{"formula": "amorphous InGaZnO4 quenched at 270 K/ps", "case": "O vacancy (charge +1; the missing O was bonded to 2 In and 1 Ga; nearest metals Ga at 1.8 Å, In at 2.0 Å, In at 2.5 Å, Ga at 3.5 Å and In at 3.5 Å)", "xc": "HSE06 on r2SCAN geometries", "remark": "not checked against measurements; a learned potential made the glass; this form is never the stable one in HSE06", "standard deviation of the whole ESR pattern from In, Ga and H hyperfine splittings [mT]": 98.1, "standard deviation of the whole ESR pattern from In, Ga and H hyperfine splittings (without the nucleus that adds most) [mT]": 44.1, "participation ratio of the spin (as a share of a cell of about 170 atoms)": 0.031}